Calculated properties

Q: What does PET-OMat-S (machine-learned potential) give for Pt3AgRu4 (P2/m)?
A: The isotropic shear modulus μ (Hill approximation) is 108.0 GPa, the isotropic Young's modulus in the Voigt–Reuss–Hill (VRH) scheme is 280.7 GPa, the Hill-averaged Poisson ratio is 0.299, the v_L (polycrystal) is 4.965 km/s, the transverse elastic wave velocity in the polycrystal is 2.658 km/s and the Debye temperature derived from elastic moduli is 359.2 K.

Task: estimate the DFT (PBEsol) result for Mn2Ir2Co2GaSi (P-4m2).
Answer: average volume per atom 12.3 Å³/atom